Simulation summary

amorphous InGaZnO4, O atom (of a hydroxyl; neighbours Zn at 1.92 Å (which has 3 O), Zn at 2.15 Å (5 O), In at 2.18 Å (7 O); H at 0.989 Å; 0.99 Å from the defect) at interstitial H (charge -1; as a hydroxyl; nearest metals Zn at 2.5 Å, Zn at 2.6 Å, In at 2.6 Å, In at 2.8 Å and Ga at 2.9 Å) by HSE06 on r2SCAN geometries (remark: such values missed their lab check; a learned potential made the glass; metals trap two of the electrons, and in HSE06 such forms are almost never as stable as charge +1; includes a lasting rearrangement of the glass; the sign means little, as η is near 1) -> C_Q (e²qQ/h) of ¹⁷O 5.30 MHz, EFG tensor asymmetry 0.80